compound & case & theory & remark & E$_{TS}$ − E$_{IS}$, with the reactants adsorbed separately as the initial state [eV] \\
\hline
reaction ZrF$_{4}$* + AlI$_{2}$* → AlFI$_{2}$* + ZrF$_{3}$* on Al-terminated D023-ZrAl$_{3}$(110) & - & r2SCAN+rVV10//rev-vdW-DF2 & the same calculation in rev-vdW-DF2 missed its lab check & 0.90 \\
the reaction Ir(cod)(Cp)* + O* → Ir(cyclo[CCH2CH2CHCHCH2CH2CH])(Cp)* + OH* on Ir(111) precovered with 7.4 O per nm² & 1.61 nm² cell, cod: 1,5-cyclooctadiene & optB88-vdW//rev-vdW-DF2 & the same calculation in rev-vdW-DF2 missed its lab check on clean surfaces' barriers; the barrier may be too high, as the path starts above the reactants' lowest state & 1.47 \\
Langmuir–Hinshelwood step MoO$_{2}$I$_{2}$* + Si* → MoO$_{2}$I* + SiI* on the (321) surface of Mo precovered with 5.4 Si per nm² & supercell area of 1.11 nm² & rev-vdW-DF2 & this method missed its lab check on clean surfaces' barriers; it may split as it lands & 0.76 \\
surface reaction AlH$_{3}$Cl(ads) + NiCl(ads) → AlH$_{2}$Cl(ads) + NiHCl(ads) on Al-terminated NiAl(100) & - & rev-vdW-DF2 & this method missed its lab check & 0.47 \\